DFT results

With HSE06+D3(BJ), we obtain for Ta substituting for Hf (next to 6 Te) in Hf2ZrSeTe5 (P3m1) (1 in 8) a density of states N(E) averaged over approximately EF ± 0.4 eV of 0.201 states/eV per atom.
With DFT-r2SCAN, we obtain for monoclinic Pd4Au2Cu5 (C2/m) a density of states N(E) averaged over approximately EF ± 0.4 eV of 0.381 states/eV per atom.
Calculations on tetragonal Sr2NiH5(100) surface (I4mm) (7.8-Å-thick slab) with SOGGA (remark: doubtful: it includes the strain energy of another functional's geometry) yield a specific surface energy of 0.76 J m-2.
Calculations on the (100) surface of CeIr2Sn2 (P4/nmm) (8.8 Å film) with DFT-PBEsol yield a specific surface energy of 0.99 J m-2.
Calculations on trigonal Pd2Si (P31m) with TASK yield a density of states N(E) averaged over approximately EF ± 0.4 eV of 0.186 states/eV per atom.
Calculations on an Ag_Mo center in orthorhombic MoP2 (Cmc21) (1 out of 12) with rev-vdW-DF2 (remark: doubtful: it includes the strain energy of another functional's geometry) yield a substitutional energy of 3.95 eV.
Calculations on a neutral Cu-on-Sc antisite in YSc2Cu (Cmcm) (32-atom cell) with DFT-r2SCAN (remark: doubtful: the result may have an error that comes from the set-up or the analysis) yield a mean radial displacement of the defect's first coordination shell (positive outward) of -0.076 Å.
Calculations on a Va_Pd (q = 0) center (site 3 of 5) in tetragonal NbFePd14 (P4/mmm) (cell size N_atoms = 32) with DFT-HSE06 yield a density of states N(E) averaged over approximately EF ± 0.4 eV of 0.537 states/eV per atom, a spin polarisation near the Fermi level of -24.32 % and a largest atomic spin magnetic moment of 3.882 μ_B.
Calculations on a H_i (q = 0) center in monoclinic La2CoPtO6 (P21/c) (cell size N_atoms = 40) with DFT-PBEsol yield a total spin magnetic moment of the cell of 11 μ_B and a largest atomic spin magnetic moment of 2.237 μ_B.
Calculations on tetragonal Ag2Al(100) surface (P4/nmm) (7.1-Å-thick slab) with DFT-HSE06 yield a WF of 3.91 eV.
Calculations on tetragonal HfCuAl5 (P4/mmm) with DFT-PBEsol yield a density of states N(E) averaged over approximately EF ± 0.4 eV of 0.430 states/eV per atom.
With DFT-HSE06, we obtain for monoclinic WSi7GeC7 (Cm) (two solute atoms far from each other) (remark: doubtful: it includes the strain energy of another functional's geometry) a pair interaction energy E_int (negative values indicate attraction) of -1.036 eV.
With DFT-r2SCAN, we obtain for TiTaCo4Ni2 (Pmm2) (remark: doubtful) a volume per atom of 11.7 A^3/atom.
Calculations on tetragonal La2Ni2O5(101) surface (P42/m) (8.3-Å-thick slab) with DFT-PBEsol (remark: doubtful: the cell isn't fully relaxed) yield an EA of 3.78 eV.
Calculations on a Va_S (q = 0) center (site 1 of 3) in orthorhombic MgAg2GeS4 (Pmn21) (cell size N_atoms = 32) with DFT-r2SCAN yield a mean radial displacement of the defect's first coordination shell (positive outward) of -0.130 Å and a greatest distance moved by any host atom of 1.258 Å.
With DFT-HSE06, we obtain for the (100) surface of AuCu2SiS4 (I-42m) (10.7 Å film) a density of states N(E) averaged over approximately EF ± 0.2 eV of 0.440 states/eV per atom.